DFT results

[HSE06 hybrid DFT] AgCuSe (P212121): calculated smallest direct band-gap energy Eg,dir = 0.75 eV